Simulation summary

We ran PW91 on the Co2Ag2Al3(010) surface [No. 8] (7.1 Å slab) (remark: doubtful: it includes the strain energy of another functional's geometry) and found that its surface energy is 1.72 J/m2.
We ran DFT (LDA) on the ordered CuIn0.5Al0.5O2(10-10) surface [No. 164] (13.3 Å slab) (remark: doubtful: it includes the strain energy of another functional's geometry) and found that its surface energy is 0.62 J/m2.
When a (11-20) slab of BiSb (bismuth antimonide) [No. 160] (11.1 Å slab) is calculated with DFT-PBE (remark: doubtful: it includes the strain energy of another functional's geometry), the surface energy is 0.39 J/m2.
When the CdAl4(10-11) surface [No. 166] (5.0 Å slab) is calculated with DFT-PBEsol, the surface energy is 0.82 J/m2.
We ran DFT-PBEsol on the Hf3Ge2(100) surface [No. 127] (7.1 Å slab) and found that its surface energy is 2.38 J/m2.
We ran MACE-MPA-0+D3(BJ) (machine-learned potential) on a (010) slab of hydrophilite (calcium chloride) (16.0 Å slab) and found that its surface energy is 0.39 J/m2.
We ran PET-OMat-S (machine-learned potential) on the TiTaN(100) surface [No. 65] (14.0 Å slab) and found that its surface energy is 2.24 J/m2.
We ran vdW-DF-C09 on the ordered Zr0.5Ti0.5PtSi(100) surface [No. 31] (5.8 Å slab) (remark: doubtful: it includes the strain energy of another functional's geometry) and found that its surface energy is 2.74 J/m2.
We ran PBEsol+D3 on the ordered Mg0.25Zn0.75S0.5Se0.5(11-20) surface [No. 156] (8.0 Å slab) (remark: doubtful: it includes the strain energy of another functional's geometry) and found that its surface energy is 0.64 J/m2.
We ran PBE+D2 on the MgMnGe(001) surface [No. 129] (19.3 Å slab) (remark: doubtful: it includes the strain energy of another functional's geometry) and found that its surface energy is 1.15 J/m2.
Experiment gives Mo (Im-3m) a mean surface energy of 1.96 J/m² (solid at melting point). We ran DFT-PBEsol on the (110) surface of Mo [Im-3m] (17.9 Å film) (remark: doubtful: it includes the strain energy of another functional's geometry) and found that its surface energy is 3.23 J/m2.
We ran DFT-PBE on the Li2AgSn(110) surface [No. 216] (7.0 Å slab) and found that its surface energy is 0.70 J/m2.
When the FeW3(110) surface [No. 225] (8.7 Å slab) is calculated with MACE-MPA-0 (machine-learned potential), the surface energy is 2.84 J/m2.
When the PdNi(100) surface [No. 12] (12.8 Å slab) is calculated with DFT (LDA) (remark: doubtful: it includes the strain energy of another functional's geometry), the surface energy is 2.28 J/m2.
When a (11-20) slab of TaP (tantalum phosphide) [No. 187] (13.1 Å slab) is calculated with RPBE (remark: doubtful: it includes the strain energy of another functional's geometry), the surface energy is 2.43 J/m2.
We ran DFT-PBE on the (001) surface of YTaO4 [P21/c] (11.3 Å film) and found that its surface energy is 0.98 J/m2.
We ran DFT-PBE on the ordered Sc0.5Al0.5N(010) surface [No. 8] (5.1 Å slab) and found that its surface energy is 1.67 J/m2.
We ran DFT-PBE on the ordered CuCl0.5Br0.5(010) surface [No. 26] (13.2 Å slab) (remark: doubtful: it includes the strain energy of another functional's geometry) and found that its surface energy is -0.27 J/m2.
When the ordered AlP0.5Sb0.5(11-20) surface [No. 160] (8.2 Å slab) is calculated with PET-MAD-S 1.6+D3(BJ) (machine-learned potential), the surface energy is 0.77 J/m2.
We ran RPBE on a (11-20) slab of ZnSiN2 (zinc silicon nitride) [No. 156] (7.7 Å slab) (remark: doubtful: it includes the strain energy of another functional's geometry) and found that its surface energy is 0.92 J/m2.
Experiment gives Co (Fm-3m) a mean surface energy of 1.95 J/m² (solid-vapour, near melting point). When the (111) surface of Co [Fm-3m] (4.0 Å film) is calculated with DFT (LDA) (remark: doubtful: it includes the strain energy of another functional's geometry), the surface energy is 2.59 J/m2.
When the (100) surface of CuSnO2 [P4/nmm] (7.6 Å film) is calculated with DFT-PBEsol, the surface energy is 0.51 J/m2.
We ran DFT (r2SCAN) on the IrPdGe(100) surface [No. 129] (3.9 Å slab) (remark: doubtful: it includes the strain energy of another functional's geometry) and found that its surface energy is 1.58 J/m2.
We ran DFT-PBEsol on the Ir3Pt(010) surface [No. 59] (3.8 Å slab) and found that its surface energy is 2.97 J/m2.